{"compound": "CaInPuBr6", "space_group": "P-31c", "method": "r2SCAN+U", "formation energy [eV atom⁻¹]": -1.81}
{"compound": "monoclinic Ti-V-Ni compound Ti6VNi5", "space_group": "P2/m", "method": "DFT-r2SCAN", "formation energy [eV atom⁻¹]": -0.29}
{"compound": "tetragonal Mg-Ir-Zn compound MgIr4Zn8", "space_group": "I4/mmm", "method": "DFT-r2SCAN", "formation energy [eV atom⁻¹]": -0.27}
{"compound": "hexagonal Sc-Zn-In compound ScZnIn", "space_group": "P63mc", "method": "DFT-r2SCAN", "formation energy [eV atom⁻¹]": -0.48}
{"compound": "AgPSe3", "space_group": "C2/m", "method": "r2SCAN+rVV10", "formation energy [eV atom⁻¹]": -0.10}
{"compound": "CaMo6Te8", "space_group": "R-3", "method": "r2SCAN+rVV10", "formation energy [eV atom⁻¹]": -0.47}
{"compound": "Ti4NbNi5Sn5", "space_group": "R3m", "method": "DFT-r2SCAN", "formation energy [eV atom⁻¹]": -0.51}
{"compound": "orthorhombic Mo-Ni-Rh compound MoNiRh", "space_group": "Imm2", "method": "DFT-r2SCAN", "formation energy [eV atom⁻¹]": -0.13}